With optB88-vdW//rev-vdW-DF2, we obtain for the splitting of adsorbed MoO2I into adsorbed MoO2 and one iodine adatom on the silicon-terminated (10-11) plane of hexagonal MoSi2 (remark: this method puts whole depositions too far uphill; the surface itself rearranges) a reaction energy at infinite separation of the adsorbed species of -0.15 eV.
With HSE06-D3//r2SCAN+rVV10, we obtain for RuO4 adsorbed on Si(100)-(2×1), with one OH and one H on each dimer, and every OH on the same side of the row (coverage 0.85 per nm², reacted: split into RuO2 (on Si) and 2 × O (on Si), 2 Ru-O bonds opened) (remark: not checked against measurements; other products may be lower) a reactive adsorption energy from the gas (negative if exothermic) of -9.07 eV.